otherwise clean Si(001)-(2×1) surface, reaction SiCl2* → SiCl* + Cl* (decomposition of an adsorbed fragment; the group's Cl moves to a surface Si atom that is bonded to its site) bridging neighbouring atoms of two dimers in one row (Si and Si), 2.36 nm² simulation cell by r²SCAN+rVV10 (remark: the saddle covers only part of the step) → ZPE correction to the barrier -0.02 eV
the gas-phase addition Mo((CH3)3CN)2(N(CH3)2)2 + H2O → Mo((CH3)3CNH)((CH3)3CN)(N(CH3)2)2(OH) by r²SCAN-D4//ωB97X-D3(BJ) (remark: not checked against measurements) → molar reaction enthalpy ΔrH at T = 298 K -24.3 kJ/mol
α-cristobalite SiO2(101) with 4.9 single silanols per nm², band of the rock of CH3 bonded to C (2 modes per cell) at the reacting site after the step O-H* + Ru(EtCp)(dmpd) → O-Ru(EtCp)* + Hdmpd (dmpd = 2,4-dimethylpentadienyl), 1.6 nm² cell by PBEsol (remark: such values missed their lab check in r2SCAN+rVV10; the product may have lower forms) → mean harmonic wavenumber weighted by IR intensity 1047 cm-1
gas-phase dissociative electron attachment e⁻ + MgH(NMe2) → MgH + NMe2⁻ by ωB97M-V//ωB97X-D3(BJ) (remark: not checked against measurements) → 0 K thermochemical threshold energy 2.49 eV
gas-phase ion-pair dissociation e⁻ + SiCl(NH2)3 → Si(NH2)3⁺ + Cl⁻ + e⁻ by ωB97M-V//ωB97X-D3(BJ) (remark: not checked against measurements) → 0 K thermochemical threshold energy 6.84 eV
gas-phase dissociative electron attachment e⁻ + ZnEtF → ZnEt + F⁻ by PBE0-D3(BJ)//ωB97X-D3(BJ) (remark: not checked against measurements) → 0 K thermochemical threshold energy 2.09 eV
pristine TiN(100), reaction Mo(NtBu)2(NMe2)2 → Mo(NtBu)2(NMe2)* + NMe2* (Mo(NtBu)2(NMe2)2 = bis(tert-butylimido)bis(dimethylamido)molybdenum) at a full inhibitor layer of bis(dimethylamino)dimethylsilane (bound by SiMe2(NMe2)2 → SiC4H12N* + C2H6N*; 1.1 per nm²), at a gas pressure of 10 Pa, in a 1.78 nm² simulation cell by transition-state theory on optB88-vdW//r²SCAN+rVV10 (remark: not checked against measurements; a product has no bond to the surface, and might desorb; the product can fall back, so it assumes a further step that takes 1 s; with estimated vibrations) → log10 of the site-normalised net rate (s⁻¹) at 150 °C, parallel reactions not considered -15.6, log10 of the site-normalised net rate (s⁻¹) at 250 °C, parallel reactions not considered -16.3, log10 of the site-normalised net rate (s⁻¹) at 350 °C, parallel reactions not considered -16.7
one Sr atom on free-standing monolayer 1H-MoS2 with one Mo vacancy by r²SCAN+rVV10 (remark: not checked against measurements; leaving the opening costs more) → out-of-plane migration barrier through the layer from the landing site 1.13 eV
the aqueous equilibrium [Ge(HO2)(OH)3(H2O)] ⇌ [Ge(HO2)(OH)4]⁻ + H⁺, ligand, in any protonation state: peroxide by ωB97M-V/C-PCM//B3LYP-D4 with no outer waters and a literature proton hydration energy (remark: the same calculation in ωB97M-V/SMD missed its lab check) → −log Ka at 25 °C 2.5
ZnO, Mg_Zn-H_i pair, charge +1, Cs symmetry, local vibrational mode: the 5th highest of 7 found about its light atoms, in a phonon gap by r2SCAN → normalized kinetic energy distribution (KED) weight in the mode for a neighboring O atom 0.97 Å away from the defect's H 0.51, kinetic energy distribution (KED) fraction for the Mg atom in the defect 0.12, normalized kinetic energy distribution (KED) weight in the mode for a neighboring O atom 1.96 Å away from the defect's Mg 0.03
dissociation of adsorbed IrCl into adsorbed Ir and Cl on Ir(111) with 16.5 preadsorbed Si atoms per nm², periodic surface cell of 1.03 square nanometres by harmonic transition-state theory on RPBE//rev-vdW-DF2 (remark: the surface itself rearranges; the layer has a lower arrangement that the search missed; the saddle has no imaginary mode on a rigid slab; counts from the reactant's rearranged layer; the top may be too high, as its layer is in a higher form than the reactant's; the layer is metastable) → log10 of the backward rate constant in site⁻¹ s⁻¹ at 300 °C and unit coverages 4.0
clean Ru(0001) surface, reaction HfI4 → HfI3* + I*, 1.01 nm² periodic slab model by r²SCAN+rVV10 (remark: not checked against measurements; other bonds change too) → reaction energy with the products still adsorbed and the surface annealed, referenced to the separated reactants -5.75 eV